DFT results

Calculations on Pr6Fe13Tl (I4/mcm) with r²SCAN yield a number of electrons in occupied 5d states per Pr atom of 2.3, a band center ε_5d − EF of occupied Pr states of -1.40 eV, a number of electrons in occupied 3d states per Fe atom of 6.7, a band center ε_3d − EF of occupied Fe states of -2.50 eV, a number of electrons in occupied 6s states per Tl atom of 1.4 and a band center ε_6s − EF of occupied Tl states of -6.72 eV.